DFT results

formula & case & functional & mean Ir-H nearest-neighbour distance for bonds between added atoms and the substrate [Å] \\
\hline
fcc Ir(100) with a single H adatom per supercell & surface cell area 118 Å² & r²SCAN & 1.79 \\